At the r2SCAN meta-GGA level, CuScZrSe₄ [Imma] shows a reflectance (450 nm) of 33 %, a reflectance (550 nm) of 45 %, a reflectance (633 nm) of 41 % and a reflectance (650 nm) of 42 %.
At the r2SCAN meta-GGA level, Mg₃Au₂Al₇ [R-3m] shows a reflectance (450 nm) of 78 %, a reflectance (550 nm) of 78 %, a reflectance (633 nm) of 77 % and a reflectance (650 nm) of 77 %.
At the r2SCAN meta-GGA level, YbAl3 [Pm-3m] shows a reflectance (450 nm) of 66 %, a reflectance (550 nm) of 62 %, a reflectance (633 nm) of 58 % and a reflectance (650 nm) of 57 %.
At the r2SCAN meta-GGA level, Ag₄TeSe₅ [I4/m] shows a reflectance (450 nm) of 52 %, a reflectance (550 nm) of 59 %, a reflectance (633 nm) of 60 % and a reflectance (650 nm) of 59 %.
According to r2SCAN meta-GGA, PdInGa₅ [P4/mmm] has a reflectance (450 nm) of 85 %, a reflectance (550 nm) of 85 %, a reflectance (633 nm) of 85 % and a reflectance (650 nm) of 85 %.
At the r2SCAN meta-GGA level, ScCu4Zn8 [I4/mmm] shows a reflectance (450 nm) of 50 %, a reflectance (550 nm) of 58 %, a reflectance (633 nm) of 73 % and a reflectance (650 nm) of 74 %.
According to r2SCAN meta-GGA, BaCu₃Al₂ [Cmcm] has a reflectance (450 nm) of 49 %, a reflectance (550 nm) of 54 %, a reflectance (633 nm) of 54 % and a reflectance (650 nm) of 54 %.
According to r2SCAN meta-GGA, ScMgZn₁₁ [C2/m] has a reflectance (450 nm) of 69 %, a reflectance (550 nm) of 68 %, a reflectance (633 nm) of 66 % and a reflectance (650 nm) of 65 %.
According to r2SCAN meta-GGA, Ni₃Cu₃In₂ [Pmmm] has a reflectance (450 nm) of 54 %, a reflectance (550 nm) of 56 %, a reflectance (633 nm) of 56 % and a reflectance (650 nm) of 57 %.
According to r2SCAN meta-GGA, TaNbZn₄ [F-43m] has a reflectance (450 nm) of 46 %, a reflectance (550 nm) of 50 %, a reflectance (633 nm) of 52 % and a reflectance (650 nm) of 52 %.
According to r2SCAN meta-GGA, Ru₅AuAl₆ [Immm] has a reflectance (450 nm) of 42 %, a reflectance (550 nm) of 39 %, a reflectance (633 nm) of 35 % and a reflectance (650 nm) of 35 %.
At the r2SCAN meta-GGA level, Hf₂RuSi₂ [C2/m] shows a reflectance (450 nm) of 47 %, a reflectance (550 nm) of 49 %, a reflectance (633 nm) of 49 % and a reflectance (650 nm) of 48 %.
According to r2SCAN meta-GGA, MgTiNi2Sn2 [R3m] has a reflectance (450 nm) of 51 %, a reflectance (550 nm) of 50 %, a reflectance (633 nm) of 49 % and a reflectance (650 nm) of 48 %.
According to r²SCAN+U, AgNi₃O₂F₆ [P-3m1] has a reflectance (450 nm) of 10 %, a reflectance (550 nm) of 27 %, a reflectance (633 nm) of 30 % and a reflectance (650 nm) of 31 %.
At the r2SCAN meta-GGA level, Ba₃BiTe₂O₉ [P-3m1] shows a reflectance (450 nm) of 20 %, a reflectance (550 nm) of 15 %, a reflectance (633 nm) of 14 % and a reflectance (650 nm) of 15 %.
According to r2SCAN meta-GGA, Er2Pd2In [P4/mbm] has a reflectance (450 nm) of 49 %, a reflectance (550 nm) of 49 %, a reflectance (633 nm) of 53 % and a reflectance (650 nm) of 54 %.
According to r2SCAN meta-GGA, Ti8Nb [I4/mmm] has a reflectance (450 nm) of 51 %, a reflectance (550 nm) of 51 %, a reflectance (633 nm) of 55 % and a reflectance (650 nm) of 56 %.
According to r2SCAN meta-GGA, Rh₂Ga₂Ge [P-3m1] has a reflectance (450 nm) of 45 %, a reflectance (550 nm) of 50 %, a reflectance (633 nm) of 50 % and a reflectance (650 nm) of 49 %.
At the r2SCAN meta-GGA level, La₂Ru₃B₅ [C2] shows a reflectance (450 nm) of 44 %, a reflectance (550 nm) of 46 %, a reflectance (633 nm) of 46 % and a reflectance (650 nm) of 47 %.
According to r²SCAN+rVV10, Ba₂RhIr [R3m] has a reflectance (450 nm) of 45 %, a reflectance (550 nm) of 42 %, a reflectance (633 nm) of 37 % and a reflectance (650 nm) of 38 %.
At the r2SCAN meta-GGA level, Sr₃Pt₈Sn [R3m] shows a reflectance (450 nm) of 54 %, a reflectance (550 nm) of 57 %, a reflectance (633 nm) of 55 % and a reflectance (650 nm) of 54 %.
According to r2SCAN meta-GGA, Zr₃SnC₂ [P6₃/mmc] has a reflectance (450 nm) of 45 %, a reflectance (550 nm) of 50 %, a reflectance (633 nm) of 51 % and a reflectance (650 nm) of 51 %.
At the r2SCAN meta-GGA level, Sr₃CaNi [Pm-3m] shows a reflectance (450 nm) of 48 %, a reflectance (550 nm) of 61 %, a reflectance (633 nm) of 65 % and a reflectance (650 nm) of 67 %.
According to r2SCAN meta-GGA, Sc₃NbPt₁₂ [P4/mmm] has a reflectance (450 nm) of 59 %, a reflectance (550 nm) of 60 %, a reflectance (633 nm) of 58 % and a reflectance (650 nm) of 58 %.